Crystal	Theory	Remark	Total dielectric constant (electronic + ionic)
amorphous La44Hf28Sr28 oxide	r2SCAN	a learned potential made the glass	21.4
amorphous La80Zr13Hf7 oxide	r2SCAN	a learned potential made the glass	26.8
amorphous Ge51Ti49 oxide	r2SCAN	a learned potential made the glass	11.1
a-AlBSiO<sub>x</sub>N<sub>y</sub> (Al:B:Si = 43:30:27, O:N = 95:5)	r2SCAN	a learned potential made the glass	5.60
a-Si<sub>0.57</sub>Ge<sub>0.43</sub>O<sub>2</sub>	r2SCAN	a learned potential made the glass	4.47
a-Ti<sub>0.9</sub>Nb<sub>0.1</sub>O<sub>2.05</sub>	r2SCAN	a learned potential made the glass	32.8
a-Hf<sub>0.52</sub>Ti<sub>0.48</sub>O<sub>2</sub>	r2SCAN	a learned potential made the glass	26.0
a-Al<sub>0.83</sub>La<sub>0.17</sub>O<sub>1.5</sub>	r2SCAN	a learned potential made the glass	12.6
amorphous Si45Al40Ti15 oxide	r2SCAN	a learned potential made the glass	6.35
a-Ge<sub>15</sub>S<sub>10</sub>Se<sub>51</sub>Si<sub>24</sub>	r2SCAN	a learned potential made the glass	8.44
a-In<sub>0.55</sub>Zn<sub>0.24</sub>Zr<sub>0.21</sub>O<sub>1.485</sub>	r2SCAN	a learned potential made the glass	17.9
amorphous C52B27Si21 at 2.628 g/cm³	r2SCAN	a learned potential made the glass	13.3
amorphous Sn66Si26Ga8 oxide	r2SCAN	a learned potential made the glass	11.5
a-Ge<sub>17</sub>S<sub>37</sub>Sb<sub>22</sub>Se<sub>24</sub>	r2SCAN	a learned potential made the glass	15.7
amorphous Si61Mg23B16 oxynitride with 47% N	r2SCAN	a learned potential made the glass	7.59
amorphous Ti32Ge31Nb26Ta11 oxide	r2SCAN	a learned potential made the glass	16.5
amorphous Ti61Ge30Ta9 oxide	r2SCAN	a learned potential made the glass	18.5
a-SiMgO<sub>x</sub>N<sub>y</sub> (Si:Mg = 75:25, O:N = 73:27)	r2SCAN	a learned potential made the glass	6.85
a-Ge<sub>35</sub>S<sub>50</sub>Te<sub>15</sub>	r2SCAN	a learned potential made the glass	9.58
a-Ta<sub>0.46</sub>Ti<sub>0.31</sub>Pb<sub>0.23</sub>O<sub>2</sub>	r2SCAN	a learned potential made the glass	22.8
amorphous Si79C16O5 at 2.169 g/cm³	r2SCAN	a learned potential made the glass	14.2
a-Si<sub>0.61</sub>B<sub>0.32</sub>Zn<sub>0.07</sub>O<sub>1.77</sub>	r2SCAN	a learned potential made the glass	4.02
a-As<sub>32</sub>Si<sub>10</sub>Te<sub>58</sub>	r2SCAN	a learned potential made the glass	19.6
amorphous Ta43Al23Zr18Hf16 oxide	r2SCAN	a learned potential made the glass	17.3